With SevenNet-l3i5 (machine-learned potential), we obtain for Zr3O [P6322, hexagonal] a ΔH_f of -1.4 eV per atom.

Calculations on Ga2SbI [P-6m2] with LDA yield a density of states within about 0.2 eV of the Fermi energy of 0.352 states/eV per atom.

With PET-OMAD-S+D3(BJ) (machine-learned potential), we obtain for 2H-aluminum nitride ((0001) plane strained biaxially by -0.75%) a strain energy per atom of 1.733 meV/atom and a ⟨σ_∥⟩ (tension positive) of -3.663 GPa.

With revTPSS, we obtain for Mg10TlIn [C2, monoclinic] a density of states within about 0.4 eV of the Fermi energy of 0.393 states/eV per atom.